Calculated properties

bulk diffusion of Hf in Rh / RPBE (remark: the same calculation in r2SCAN missed its lab check) / relative energy of substitutional Hf, referenced to the most stable Hf state there 0.00 eV / excess energy of the Hf_Rh–V_Rh defect complex over the most favorable Hf state there 1.57 eV